DFT results

low-density amorphous InGaZnO<sub>4</sub> (5.24 g/cm³), In atom (neighbours O at 2.05, 2.06, 2.17 and 2.24 Å; nearest metal Zn at 3.00 Å; 4.99 Å from the defect) at an O vacancy with one H 3.9 Å away (charge 0; as H on metal; the missing O was bonded to 1 In, 2 Ga and 1 Zn; the metals nearest to the vacant site are In at 2.0 Å, Zn at 2.3 Å, Zn at 2.4 Å, In at 2.6 Å and Zn at 3.5 Å); HSE06 on r2SCAN geometries (remark: a learned potential made the glass; it may ionize in a larger cell; this form is never the stable one in HSE06); site-projected s spin magnetisation (PAW sphere) 0.008 electrons; p component of the local spin magnetization in the PAW sphere 0.002 electrons; d spin density integrated over the atom's PAW sphere 0.000 electrons